DFT results

formula & system & method & remark & size of the largest atomic moment that opposes the main one (in its PAW sphere) [μB] & size of the largest atomic moment (in its PAW sphere) [μB] \\
\hline
one He atom on free-standing graphene with a six-atom hole (one ring) & in its physisorption well & r²SCAN+rVV10 & - & 0.58 & 0.58 \\
individual Cl2 molecule on an unsupported graphene monolayer containing a single-ring six-vacancy cluster with 6 O_C substitutions on its rim & dissociated & rev-vdW-DF2 on r²SCAN+rVV10 geometries & some fragments have no bond to the sheet; one such state, which may not be the lowest & 0.14 & 0.14 \\
single Cl atom on a freestanding h-BN monolayer with one B vacancy & where it lands & RPBE-D3(0) on r²SCAN+rVV10 geometries & - & 0.53 & 0.53 \\
defect-free freestanding graphene with one Kr atom on it & at the transition state for passing through & rev-vdW-DF2 on r²SCAN+rVV10 geometries & bonds of the sheet break open & 0.16 & 0.48 \\